r²SCAN predicts that CaSiTeO₆ (No. 163) has an electron effective mass mn* (density of states) of 0.63 mₑ, an effective density of states in the conduction band at 300 K of 1.3e+19 cm⁻³, an E_CB2 − E_CB1 of 0.29 eV, an effective mass (holes) of 6.7 mₑ, a density of states effective mass of holes of 14 mₑ and a valence-band effective DOS at 300 K of 1.3e+21 cm⁻³.
r2SCAN+U predicts that PbUF6 (Fm-3m) has an electron effective mass mn* (density of states) of 11 mₑ, an effective density of states in the conduction band at 300 K of 9.4e+20 cm⁻³, an energy difference from the first conduction band to the next with the same spin of 0.00 eV, an energy of the opposite-spin conduction band minimum above the CBM of 0.70 eV, a density of states effective mass of holes of 23 mₑ and a valence-band effective DOS at 300 K of 2.8e+21 cm⁻³.
r2SCAN+U gives RaLa₂Cr₂O₇ (No. 139) an electron effective mass mn* (density of states) of 1.2 mₑ, an effective density of states in the conduction band at 300 K of 3.4e+19 cm⁻³, an energy difference from the first conduction band to the next with the same spin of 0.13 eV, an effective mass (holes) of 3.3 mₑ, a density of states effective mass of holes of 4.3 mₑ and a valence-band effective DOS at 300 K of 2.2e+20 cm⁻³.
r2SCAN+rVV10 gives CsCl-type CsI an electron effective mass mn* (density of states) of 0.96 mₑ, an effective density of states in the conduction band at 300 K of 2.4e+19 cm⁻³, an E_CB2 − E_CB1 of 0.00 eV, an effective mass (holes) of 1.2 mₑ, a density of states effective mass of holes of 3.7 mₑ and a valence-band effective DOS at 300 K of 1.8e+20 cm⁻³.
r2SCAN+U predicts that NiCo(TeO₃)₂ (No. 5) has an electron effective mass mn* (density of states) of 1.0 mₑ, an effective density of states in the conduction band at 300 K of 2.7e+19 cm⁻³, an energy difference from the first conduction band to the next with the same spin of 0.74 eV, an energy of the opposite-spin conduction band minimum above the CBM of 0.24 eV, an effective mass (holes) of 2.5 mₑ and a density of states effective mass of holes of 1.6 mₑ.
r²SCAN gives CsPu3F9 (Amm2) an electron effective mass mn* (density of states) of 14 mₑ, an effective density of states in the conduction band at 300 K of 1.3e+21 cm⁻³, an energy difference from the first conduction band to the next with the same spin of 0.00 eV, an energy of the opposite-spin conduction band minimum above the CBM of 0.29 eV, an effective mass (holes) of 3.1 mₑ and a density of states effective mass of holes of 2.8 mₑ.
r2SCAN+rVV10 predicts that Rb2ZnGeSe4 (I-42m) has an electron effective mass mn* (density of states) of 0.54 mₑ, an effective density of states in the conduction band at 300 K of 1e+19 cm⁻³, an E_CB2 − E_CB1 of 1.86 eV, an effective mass (holes) of 1.0 mₑ, a density of states effective mass of holes of 2.4 mₑ and a valence-band effective DOS at 300 K of 9.4e+19 cm⁻³.
r²SCAN predicts that RbAsO2 (Pbcm) has an electron effective mass mn* (density of states) of 8.4 mₑ, an effective density of states in the conduction band at 300 K of 6.1e+20 cm⁻³, an E_CB2 − E_CB1 of 0.00 eV, an effective mass (holes) of 5.1 mₑ, a density of states effective mass of holes of 8.9 mₑ and a valence-band effective DOS at 300 K of 6.6e+20 cm⁻³.
r2SCAN+rVV10 predicts that C₁₂H₂₂Er₂O₂₃ (No. 1) has an electron effective mass mn* (density of states) of 5.8 mₑ, an effective density of states in the conduction band at 300 K of 3.5e+20 cm⁻³, an E_CB2 − E_CB1 of 0.02 eV, an effective mass (holes) of 18 mₑ, a density of states effective mass of holes of 13 mₑ and a valence-band effective DOS at 300 K of 1.2e+21 cm⁻³.
r2SCAN+rVV10 gives C₁₁H₁₄N₂O₅ (No. 4) an electron effective mass mn* (density of states) of 5.4 mₑ, an effective density of states in the conduction band at 300 K of 3.2e+20 cm⁻³, an E_CB2 − E_CB1 of 0.00 eV, a density of states effective mass of holes of 17 mₑ, a valence-band effective DOS at 300 K of 1.7e+21 cm⁻³ and an energy separation between the two highest valence bands of 0.00 eV.
r²SCAN gives K₂BaOsO₄ (No. 119) an electron effective mass mn* (density of states) of 0.83 mₑ, an effective density of states in the conduction band at 300 K of 1.9e+19 cm⁻³, an energy difference from the first conduction band to the next with the same spin of 3.29 eV, an energy of the opposite-spin conduction band minimum above the CBM of 0.58 eV, an effective mass (holes) of 14 mₑ and a density of states effective mass of holes of 14 mₑ.
r2SCAN+rVV10 predicts that TlUH₂F₈ (No. 2) has an electron effective mass mn* (density of states) of 23 mₑ, an effective density of states in the conduction band at 300 K of 2.8e+21 cm⁻³, an energy difference from the first conduction band to the next with the same spin of 0.01 eV, an energy of the opposite-spin conduction band minimum above the CBM of 0.11 eV, a density of states effective mass of holes of 29 mₑ and a valence-band effective DOS at 300 K of 4e+21 cm⁻³.
r²SCAN predicts that Ni₃GeS₄ (No. 5) has an electron effective mass mn* (density of states) of 4.1 mₑ, an effective density of states in the conduction band at 300 K of 2.1e+20 cm⁻³, an energy difference from the first conduction band to the next with the same spin of 0.09 eV, an effective mass (holes) of 1.2 mₑ, a density of states effective mass of holes of 1.5 mₑ and a valence-band effective DOS at 300 K of 4.6e+19 cm⁻³.
r²SCAN predicts that SnP₄O₁₂ (No. 60) has an electron effective mass mn* (density of states) of 0.81 mₑ, an effective density of states in the conduction band at 300 K of 1.8e+19 cm⁻³, an E_CB2 − E_CB1 of 0.42 eV, an effective mass (holes) of 14 mₑ, a density of states effective mass of holes of 8.7 mₑ and a valence-band effective DOS at 300 K of 6.5e+20 cm⁻³.
r2SCAN+rVV10 gives Rb₂SrI₃Br (No. 71) an electron effective mass mn* (density of states) of 0.37 mₑ, an effective density of states in the conduction band at 300 K of 5.6e+18 cm⁻³, an E_CB2 − E_CB1 of 0.35 eV, an effective mass (holes) of 2.8 mₑ, a density of states effective mass of holes of 4.6 mₑ and a valence-band effective DOS at 300 K of 2.5e+20 cm⁻³.
r2SCAN+rVV10 predicts that Cs₄AsH (No. 15) has an electron effective mass mn* (density of states) of 0.42 mₑ, an effective density of states in the conduction band at 300 K of 6.9e+18 cm⁻³, an E_CB2 − E_CB1 of 0.46 eV, an effective mass (holes) of 3.5 mₑ, a density of states effective mass of holes of 5.5 mₑ and a valence-band effective DOS at 300 K of 3.3e+20 cm⁻³.